Simulation summary

## clean TiN(100), RuO4 adsorbed on a full inhibitor layer of HCOOH (bound by HCOOH → CHO2* + ½ H2; 5.6 per nm²), less one molecule per cell,, A = 1.78 nm², P = 10 Pa
transition-state theory on r2SCAN+rVV10 results
remark: not checked against measurements; with estimated vibrations
log₁₀ of the equilibrium fractional surface coverage of the undissociated molecule at 250 °C, reactions excluded: 0.0

## Ru (0001), bare, (cyclopentadienyl)tris(dimethylamido)hafnium adsorbed on a full inhibitor layer of hexanethiol (bound by HexSH → C6H13S* + ½ H2; 5.7 per nm²), less one molecule per cell,, A = 1.57 nm², P = 10 Pa
transition-state theory on r2SCAN+rVV10 results
remark: not checked against measurements; with estimated vibrations
log₁₀ of the equilibrium fractional surface coverage of the undissociated molecule at 250 °C, reactions excluded: -9.2

## W (110), bare, Mo(CO)6 adsorbed on a full inhibitor layer of 3-hexyne (bound by hexyne → C6H9* + ½ H2; 3.4 per nm²), A = 1.48 nm², P = 10 Pa
transition-state theory on rev-vdW-DF2//r2SCAN+rVV10 results
remark: not checked against measurements; with estimated vibrations
log₁₀ of the equilibrium fractional surface coverage of the undissociated molecule at 250 °C, reactions excluded: -9.9

## β-Si₃N₄(0001) surface terminated with 6.0 Si-H and 6.0 NH groups per nm², RuO4 adsorbed, A = 1.50 nm², P = 10 Pa
transition-state theory on HSE06-D3(BJ)//r2SCAN+rVV10 results
remark: not checked against measurements; an electron probably moves on adsorption
log₁₀ of the equilibrium fractional surface coverage of the undissociated molecule at 250 °C, reactions excluded: -6.8